- diffusion of the N vacancy along the Σ5 (210)[001] symmetric tilt grain boundary in rock-salt ZrN: RPBE (remark: not checked against measurements) E_seg relative to the same defect in bulk ZrN (negative = bound) 0.25 eV